Task: estimate the HSE06 on r2SCAN+rVV10 geometries result for a 5-layer stack of BN in Ab Ca Bc Cb Ba stacking (sites lettered from the bottom, anions in capitals) (remark: not checked against measurements).
Answer: conduction band minimum relative to the vacuum above (at M) -0.969 eV, share of the conduction band minimum on layer 1 from the bottom 28 %, share of the conduction band minimum on layer 2 from the bottom 34 %, share of the conduction band minimum on layer 3 from the bottom 26 %, share of the conduction band minimum on layer 4 from the bottom 10 % and share of the conduction band minimum on layer 5 from the bottom 2 %

Q: What does r2SCAN + Landauer transport give for Mn substituting for Al at the (211) twin boundary in θ-CuAl2 (number of solute atoms per unit GB area = 2.71 nm⁻²) (remark: this method missed its lab check on pure metals' clean boundaries; may include another fault beside the boundary; what a magnetic solute adds depends strongly on the functional; may not be converged)?
A: The specific resistance of one spin channel alone (spin up) is 2.42 fΩ m² and the specific resistance of one spin channel alone (spin down) is 2.08 fΩ m².

Q: What does r²SCAN give for a Zn atom (bonded to 4 O; to 5 O without the defect; 3.30 Å from the defect) at an O vacancy (charge +2; the missing O was bonded to 3 In and 1 Ga; nearest metals In at 2.0 Å, In at 2.4 Å, In at 2.7 Å, Ga at 2.9 Å and In at 3.2 Å) in amorphous In-Ga-Zn oxide (In:Ga:Zn = 4:2:3) (remark: not checked against measurements; a learned potential made the glass; without the cell's charged background, about 0.2 eV higher per unit of positive charge; with the core hole its sign may differ)?
A: The initial-state Zn 1s binding-energy shift (relative to its element's mean in the defect-free film) is -0.21 eV and the initial-state Zn 1s binding-energy shift (relative to the same atom without the defect) is 0.01 eV.

Task: estimate the r2SCAN+SOC + Boltzmann transport with a constant relaxation time result for L12 ZrIr$_{3}$ in Pm$\bar{3}$m, no. 221 (r²SCAN geometry) (remark: the same calculation in r2SCAN missed its lab check on Hall coefficients for a constant mean free path).
Answer: ordinary weak-field Hall coefficient at 295 K (negative if electron-like) 2.32 ×10⁻¹⁰ m³/C

Task: estimate the r2SCAN on HSE06 geometries result for P on N's site in wurtzite AlN in P63mc (charge +1, spin 1/2, about C3v symmetry, nucleus: Al with 4 N at 1.90 to 1.91 Å, 3.1 Å from the atom with the most spin) (remark: the isotropic part lacks core polarization).
Answer: isotropic ²⁷Al hyperfine coupling a 6.60 MHz and axial ²⁷Al hyperfine coupling b (A∥ = a + 2b) 0.18 MHz

Q: What does DD-RSH-CAM give for interstitial Ti in ZnTe in F-43m (remark: a lower state may be missing; this method missed its lab check on levels)?
A: The zero phonon line (electron capture at charge +2) is 1.52 eV, the relaxation energy (electron capture at charge +2) is 0.16 eV, the mean phonon energy (electron capture at charge +2) is 22 meV, the lower bound on the Huang Rhys factor (electron capture at charge +2) is 7.4, the classical barrier to nonradiative capture (electron capture at charge +2) is 2.91 eV and the emission peak if radiative (electron capture at charge +2) is 1.36 eV.

Q: What does B2GP-PLYP-D3(BJ)//ωB97X-D3(BJ) give for dissociative electron attachment to gas-phase FeH(CO)$_{2}$ yielding Fe(CO)$_{2}$⁻ + H (remark: not checked against measurements; a ground state's spin is unsure; spin-contaminated)?
A: The thermochemical threshold energy at 0 K is 1.45 eV.

Q: What does r2SCAN+rVV10 give for SiH$_{3}$(NiPr$_{2}$) adsorbed on germanium (100)-(2×1) terminated with one H per dimer atom (adsorbed without dissociation, 0.78/nm²)?
A: The shortest nonbonded distance from adsorbate Si to surface H is 2.75 Å.